{"formula": "tetragonal Ce5Si3", "sg": "No. 140", "xc": "DFT-r2SCAN", "enthalpy of formation [eV/atom]": -0.63}
{"formula": "cubic Mn7CdO12", "xc": "DFT-r2SCAN", "crystal density [g/cc]": 5.75, "energy above the convex hull of competing phases [meV atom⁻¹]": 22, "cohesion energy [eV/atom]": 4.87, "density of states at the Fermi energy [per eV per atom]": 0.13}
{"formula": "tetragonal Si2BP", "sg": "No. 122", "case": "temperature: 900, bands: hse06, carriers: electrons, doping: 19", "xc": "r2SCAN's bands fitted to HSE06's (with spin-orbit coupling)", "energy gap Eg of the band structure used, at the HSE06+SOC level [eV]": 0.92}
{"formula": "monoclinic ThCu2Ba2Te5", "sg": "No. 12", "xc": "DFT-HSE06", "calculated minimum vertical gap between the valence and conduction bands [eV]": 0.89}
{"formula": "orthorhombic BiO5P", "sg": "No. 19", "xc": "DFT-r2SCAN", "calculated VBM–CBM gap [eV]": 1.43}
{"formula": "Tb6As5", "sg": "C2/m", "xc": "DFT-r2SCAN", "compression modulus [GPa]": 71}
{"formula": "tetragonal Rh5Ru4", "sg": "No. 139", "case": "(211) surface plane", "xc": "DFT-r2SCAN", "work function Φ [eV]": 4.59}
{"formula": "trigonal MoV5", "sg": "No. 164", "xc": "DFT-r2SCAN", "rigidity modulus [GPa]": 58, "elastic modulus [GPa]": 156}
{"formula": "SnNiZr half-Heusler", "case": "temperature: 300, mass of: Zr, mass: 118.7", "xc": "Boltzmann equation in r2SCAN, with Zr's mass set to 118.7", "orientation-averaged phonon thermal conductivity at 300 K from the Boltzmann transport equation using r²SCAN and a modified mass for one element [W/(m·K)]": 20.80, "largest principal value of the r2SCAN BTE lattice thermal conductivity tensor at 300 K with the mass of one element artificially altered [W/(m·K)]": 20.80, "r2SCAN BTE phonon thermal conductivity κph in the direction of poorest heat conduction at 300 K, with one element assigned a different mass [W/(m·K)]": 20.80, "κ_lat anisotropy ratio (max/min) at 300 K from the r2SCAN phonon BTE with mass substitution on a single element": 1.00, "r2SCAN BTE isotope-pure κph at T = 300 K, averaged over directions, with one element assigned a different mass [W/(m·K)]": 23.44, "average phonon linewidth-to-frequency ratio at 300 K from the r2SCAN Boltzmann transport equation with the mass of one element modified [%]": 0.52}
{"formula": "CsTbBeSe3", "sg": "Cmcm", "xc": "DFT-r2SCAN", "remark": "4f moments left out", "net magnetic moment μ [Bohr magnetons per atom]": 0.00}
{"formula": "langasite-type ZrGa5La3O14", "xc": "DFT-HSE06", "calculated minimum vertical gap between the valence and conduction bands [eV]": 5.64, "calculated SOC-corrected band gap [eV]": 5.57}
{"formula": "Ag2ZnIn2S5", "sg": "Cm", "xc": "Boltzmann equation in r2SCAN", "off-diagonal share of the lattice thermal conductivity at 300 K from r2SCAN Boltzmann transport [%]": 8.43, "max-to-min anisotropy ratio of the phonon thermal conductivity at 300 K from r²SCAN BTE calculations": 1.84, "lattice thermal conductivity along the least conductive direction at 300 K (BTE, r2SCAN) [W/(m·K)]": 1.01, "mean relative phonon linewidth at 300 K (BTE, r2SCAN) [%]": 2.99, "Tr(κL)/3 at 300 K from DFT (r2SCAN) and the Boltzmann transport equation [W/(m·K)]": 1.37}
{"formula": "monoclinic Ga8O18B4", "sg": "No. 8", "xc": "DFT-r2SCAN", "aa component of the lattice thermal conductivity tensor at 300 K (BTE with r2SCAN force constants) [W/(m·K)]": 4.74, "κph(300 K) parallel to b from the Peierls–Boltzmann equation at the r²SCAN level [W/(m·K)]": 7.26, "c-axis κ_lat at 300 K from first-principles Boltzmann transport (r²SCAN) [W/(m·K)]": 4.38, "phonon mean free path at 50% cumulative lattice thermal conductivity at 300 K (BTE, r2SCAN) [nm]": 52.5, "κL (avg., isotopically pure, 300 K, r2SCAN-BTE) [W/(m·K)]": 5.36, "four-phonon scattering rate of heat-carrying phonons normalized to their total rate at 300 K (Boltzmann equation, r2SCAN functional) [%]": 7.2}
{"formula": "tetragonal Cu2BaKTe4", "sg": "No. 107", "case": "wavelength: 633, thickness: 10", "xc": "PBEsol, from the optical spectrum", "ħω_p (Drude) [eV]": 4.79}
{"formula": "cubic InTi3C4", "sg": "No. 221", "xc": "linear response in r2SCAN", "electron-phonon coupling strength": 0.45}
{"formula": "Ag2InGaTe4", "sg": "I-4", "xc": "r2SCAN+rVV10", "enthalpy of formation [eV/atom]": -0.31}
{"formula": "rhombohedral ScY3S6", "sg": "No. 148", "xc": "r2SCAN+rVV10", "enthalpy of formation [eV/atom]": -2.35}
{"formula": "Cu3TaSe2S2", "sg": "Cmm2", "case": "(110) surface", "xc": "DFT-r2SCAN", "E_surf [J/m2]": 0.47}
{"formula": "rhombohedral Bi2Se2S", "sg": "No. 166", "xc": "AMSET without the carriers' screening of phonons (r2SCAN's bands fitted to HSE06's, with spin-orbit coupling)", "Seebeck coefficient calculated with AMSET at 600 K and an electron concentration of 10¹⁹ cm⁻³ [uV/K]": -202, "1/τ_POP (electrons, pure crystal, 600 K) [per ps]": 106.0, "POP share of the total electron scattering rate at 600 K (pure crystal) [%]": 94, "electron conductivity σn at 600 K (10¹⁹ electrons/cm³, AMSET) [S/cm]": 102}
{"formula": "trigonal Sn2TlTe3", "sg": "No. 164", "xc": "r2SCAN+rVV10", "unscreened plasma frequency along a [eV]": 3.20, "unscreened plasma frequency along b [eV]": 3.20, "plasma frequency along the c axis [eV]": 3.59, "largest principal plasma frequency [eV]": 3.59}
{"formula": "tetragonal ZnCuAgSiTe4", "sg": "No. 82", "xc": "Boltzmann equation in the hybrid HSE06", "ratio of maximum to minimum directional lattice thermal conductivity at 300 K from the Boltzmann transport equation with HSE06": 1.32, "lowest principal lattice thermal conductivity (LTC) at 300 K from an HSE06 phonon BTE calculation [W/(m·K)]": 2.29, "mean phonon Γ/ω (HSE06, 300 K) [%]": 1.9, "mean phonon thermal conductivity at 300 K from Boltzmann transport with the HSE06 hybrid functional [W/(m·K)]": 2.78}
{"formula": "tetragonal NiMg4", "sg": "No. 87", "case": "compare: mixture", "xc": "LDA against the same mixture relaxed again", "formation energy with respect to competing phases (LDA) [meV atom⁻¹]": 33}
{"formula": "monoclinic Tl3HgRh", "sg": "No. 12", "xc": "r2SCAN+rVV10", "enthalpy of formation [eV/atom]": 0.04}
{"formula": "orthorhombic AlAuY", "sg": "No. 62", "xc": "DFT-r2SCAN", "enthalpy of formation [eV/atom]": -0.89}